Li2ZrN2 (P-3m1)
functional: r²SCAN+rVV10
heat of formation: -1.35 eV/atom

NaAl2F7 (Imma)
functional: r²SCAN
heat of formation: -3.70 eV/atom

Ca(NH2)2 (C2/m)
functional: r²SCAN+rVV10
heat of formation: -0.70 eV/atom
measured: Ca(NH2)2 (I41/amd): formation enthalpy -384 kJ/mol

Cu9Mg7Al9Te25 (P1)
functional: r²SCAN
heat of formation: -0.58 eV/atom

KYTh3As5 (R3m)
functional: r²SCAN
heat of formation: -1.48 eV/atom

K4NaAlO4 (I-4)
functional: r²SCAN
heat of formation: -1.85 eV/atom

Ac2RuIn (Pmmn)
functional: r²SCAN
heat of formation: -0.33 eV/atom

RbGeBr3 (Pc)
functional: r²SCAN+rVV10
heat of formation: -1.19 eV/atom

LiLaNH (P3m1)
functional: r²SCAN
heat of formation: -0.83 eV/atom

Sr2OsIr3 (R-3m)
functional: r²SCAN
heat of formation: -0.16 eV/atom

RuSi51 (R3)
functional: r²SCAN
heat of formation: 0.02 eV/atom

LiLuO2 (Pnma)
functional: r²SCAN
heat of formation: -3.17 eV/atom

KCl3 (Pnma)
functional: r²SCAN+rVV10
heat of formation: -1.28 eV/atom

LiCaPtBi (F-43m)
functional: r²SCAN
heat of formation: -0.73 eV/atom

ThRhBC (P4/nmm)
functional: r²SCAN
heat of formation: -0.74 eV/atom

Ac2TlIn (Pm-3m)
functional: r²SCAN+rVV10
heat of formation: -0.52 eV/atom

TiRe4OsN2 (P-3m1)
functional: r²SCAN
heat of formation: -0.49 eV/atom

Al4Te3S3 (Cm)
functional: r²SCAN+rVV10
heat of formation: -0.88 eV/atom

LaPaF8 (P422)
functional: r²SCAN
heat of formation: -4.23 eV/atom

Y2Zr3C4 (P-3m1)
functional: r²SCAN
heat of formation: -0.78 eV/atom

CeNiGa (Pnma)
functional: r²SCAN
heat of formation: -0.58 eV/atom

SrSi2B2O8 (Pnma)
functional: r²SCAN
heat of formation: -3.00 eV/atom

double perovskite Ba2InSbO6
functional: r²SCAN
heat of formation: -2.41 eV/atom

Tl3SbO3 (P2_13)
functional: r²SCAN+rVV10
heat of formation: -0.98 eV/atom